Calculated properties

With MN15-L, we obtain for Ba2NiPtO6 (space group P3m1) a calculated band gap of 1.3 eV.

With LDA, we obtain for CI3F (space group Pnma) a calculated band gap of 1.7 eV.

With HSE, we obtain for BiAs2SbSe2Te4 (space group Pm) a calculated band gap of 0.6 eV.

Calculations on AgSnSb (space group P3m1) (+1% biaxial strain in the (0001) plane) with HSE12s yield a calculated band gap of 0.0 eV.